Simulation summary

With r2SCAN, we obtain for Yb2Zn(SO4)2(TeO3)2 (P-1, #2) a net magnetization of 0.1 μ_B/atom.
Calculations on SrHfF6 (P2_1/c, #14) with r2SCAN yield an elastic modulus c44 of 16.3 GPa, an elastic modulus c55 of 17.4 GPa, an elastic modulus c66 of 33.9 GPa, an elastic modulus c15 of 3.2 GPa, an elastic modulus c25 of 1.7 GPa and an elastic modulus c35 of 13.3 GPa.